Crystal & Symmetry & System & Method & Result \\
\hline
Ru2CoNi2Al5 & P4mm & (110) surface, 4.2 Å film & HSEsol & electron work function 4.85 eV \\
Bi$_{2}$CaF$_{8}$ & - & (100)-oriented film, thickness t ≈ 8 Å (ordered-cell indices) & DFT-LDA & E$_{vac}$ − E$_{CBM}$ 4.65 eV \\